formula & symmetry & functional & remark & formation energy [eV per atom] \\
\hline
orthorhombic AuSnSb & Pbca, #61 & PET-OMAD-S (machine-learned potential) & - & -0.14 \\
Sc2In3GaN6 & C2/m & WC & doubtful: it includes the strain energy of another functional's geometry & -0.76 \\
trigonal PbBiSbO$_{6}$ & P312, #149 & optB88-vdW & - & -1.20 \\
tetragonal TiIr$_{4}$Al$_{5}$ & P4/mmm, #123 & PBEsol & - & -0.83 \\
orthorhombic Zr$_{3}$Co$_{3}$ZnHg$_{2}$ & Amm2, #38 & r²SCAN & doubtful & -0.17 \\
tetragonal SrRuZnP & P4/nmm, #129 & r²SCAN & - & -0.68 \\
rhombohedral Ru$_{8}$SiGe$_{7}$ & R3, #146 & MACE-MPA-0 (machine-learned potential) & - & -0.33 \\
hexagonal Y$_{3}$CuGa$_{2}$Al$_{3}$ & P$\bar{6}$2m, #189 & r²SCAN+rVV10 & - & -0.69 \\